{"formula": "HfTi5Ga4", "sg": "P4/m, no. 83", "xc": "GGA-PBEsol", "calculated band gap [eV]": 0.0}
{"formula": "LaZnGeI", "sg": "R-3m, no. 166", "xc": "HSE06+D3(BJ)", "calculated band gap [eV]": 0.8}
{"formula": "AuAg3", "sg": "Pmm2, no. 25", "xc": "AM05", "calculated band gap [eV]": 0.0}
{"formula": "Cu3ClI2", "sg": "Imm2, no. 44", "xc": "HSE", "calculated band gap [eV]": 2.5}
{"formula": "Nb2CrRu", "sg": "Fm-3m", "xc": "rSCAN", "calculated band gap [eV]": 0.0}
{"formula": "MgSc2SiO6", "sg": "R-3", "xc": "HSE", "calculated band gap [eV]": 6.4}
{"formula": "Sr3In2Cu2O5Se2", "sg": "I4/mmm", "xc": "HSE", "calculated band gap [eV]": 1.4}
{"formula": "CoZrF6", "sg": "I4/m, no. 87", "xc": "HSE", "calculated band gap [eV]": 4.4}
{"formula": "Y2BiS2", "sg": "I4/mmm, no. 139", "xc": "revTPSS", "calculated band gap [eV]": 0.0}
{"formula": "Li2AgAsSeS3", "sg": "Cm, no. 8", "case": "under biaxial strain of -1.2% in the (100) plane", "xc": "HSE", "calculated band gap [eV]": 2.4}
{"formula": "C26H16S2", "sg": "P21/c, no. 14", "xc": "r2SCAN0", "calculated band gap [eV]": 3.8}
{"formula": "IrRh6In", "sg": "P4/mmm, no. 123", "xc": "OFR2", "calculated band gap [eV]": 0.0}
{"formula": "Y3In4Al2", "sg": "C2/m", "xc": "MS0", "calculated band gap [eV]": 0.0}
{"formula": "N2S3O2", "sg": "C2/c, no. 15", "xc": "B1WC", "calculated band gap [eV]": 2.3}
{"formula": "GeSi5", "sg": "C222, no. 21", "case": "under biaxial strain of -1.5% in the (001) plane", "xc": "GW (G₀W₀@HSE06)", "calculated band gap [eV]": 0.9}
{"formula": "Sc2FeAg", "sg": "P4/mmm, no. 123", "xc": "PBEsol+DMFT", "calculated band gap [eV]": 0.0}